Calculated properties

With r²SCAN, we obtain for AlN7Sc5Y (R3m, #160) (-1% strain applied along the [1-100] axis) a frequency of the lowest Γ-point optical mode (negative values denote imaginary frequencies) of 86.88 1/cm.
With HSE06, we obtain for BaCa2MgO (P4/mmm, #123) a frequency of the lowest Γ-point optical mode (negative values denote imaginary frequencies) of 69.76 1/cm.
Calculations on Y3GaSe2 (Immm) (-2% biaxial strain in the (001) plane) with PBEsol yield a frequency of the lowest Γ-point optical mode (negative values denote imaginary frequencies) of 89.77 1/cm.
With PET-OMat-S (machine-learned potential), we obtain for Ta3V2 (I4/mmm, #139) a frequency of the lowest Γ-point optical mode (negative values denote imaginary frequencies) of 56.41 1/cm.
With PBEsol, we obtain for Na2RbSc3Se6 (Cm, #8) a frequency of the lowest Γ-point optical mode (negative values denote imaginary frequencies) of 79.97 1/cm, an orientationally averaged electronic relative permittivity εr,∞ of 7.119 and an orientationally averaged refractive index in the long-wavelength limit of 2.668.
With vdW-DF-C09, we obtain for CdSTe2Zn2 (I-4m2, #119) (+3% axial strain along [001] at fixed cross-section) a frequency of the lowest Γ-point optical mode (negative values denote imaginary frequencies) of 31.28 1/cm.
Calculations on F6NiSn (R-3, #148) (-3% strain applied along the [0001] axis) with HSE06 yield a frequency of the lowest Γ-point optical mode (negative values denote imaginary frequencies) of 92.54 1/cm.
Calculations on SrZrF6 (Fm-3m) with PET-MAD-S 1.6 (machine-learned potential) yield a frequency of the lowest Γ-point optical mode (negative values denote imaginary frequencies) of 20.40 1/cm.